Computed values

Compound & Symmetry & Case & Functional & Result \\
\hline
Mo20P13 & P-6 & no spin & r2SCAN+rVV10 & density 8.25 g/cm³; cohesive energy 5.54 eV/atom; states at Fermi level 0.635 per eV per atom \\
orthorhombic Y3RuSb4 & Pbcm, No. 57 & - & r2SCAN+rVV10 & density 6.69 g/cm³; energy above competing phases 72 meV/atom; cohesive energy 4.90 eV/atom; states at Fermi level 0.32 per eV per atom \\
trigonal GaGeBi2 & P3m1, No. 156 & - & r2SCAN+rVV10 & density 7.65 g/cm³; energy above competing phases 62 meV/atom; cohesive energy 2.98 eV/atom; states at Fermi level 0.14 per eV per atom \\
cubic Yb3Zn3Bi4 & I-43d, No. 220 & - & r²SCAN & density 9.99 g/cm³; energy above competing phases 46 meV/atom; cohesive energy 2.49 eV/atom; states at Fermi level 0.16 per eV per atom \\
orthorhombic Cu5InO4 & Pbcn, No. 60 & - & r²SCAN & density 6.63 g/cm³; energy above competing phases 57 meV/atom; cohesive energy 4.11 eV/atom \\
cubic FeTa3N6 & Ia-3, No. 206 & - & r2SCAN+rVV10 & density 10.04 g/cm³; energy above competing phases 74 meV/atom; cohesive energy 6.89 eV/atom \\
orthorhombic MnFeSi5 & Imma, No. 74 & - & r²SCAN & density 4.56 g/cm³; energy above competing phases 66 meV/atom; cohesive energy 4.62 eV/atom; states at Fermi level 0.28 per eV per atom \\
monoclinic MgBe8P6 & P2_1/m, No. 11 & - & r²SCAN & density 2.29 g/cm³; energy above competing phases 10 meV/atom; cohesive energy 3.90 eV/atom \\
orthorhombic MoFe3Al6Si2 & C222, No. 21 & - & r²SCAN & density 5.12 g/cm³; energy above competing phases 60 meV/atom; cohesive energy 4.46 eV/atom \\
trigonal AlMo2(BO3)3 & P-3, No. 147 & - & r2SCAN+U & density 4.66 g/cm³; energy above competing phases 2 meV/atom \\
tetragonal La2MnIrN4 & I4_1/acd, No. 142 & - & r²SCAN & density 8.38 g/cm³; energy above competing phases 58 meV/atom; cohesive energy 5.63 eV/atom; states at Fermi level 0.18 per eV per atom \\
monoclinic MgNb & C2/m, No. 12 & - & r²SCAN & density 4.90 g/cm³; energy above competing phases 39 meV/atom; cohesive energy 4.03 eV/atom; states at Fermi level 0.82 per eV per atom \\